When CdBi₂PbO₆ in R3 is calculated with HSE06, the atomic volume is 15 Å³ per atom.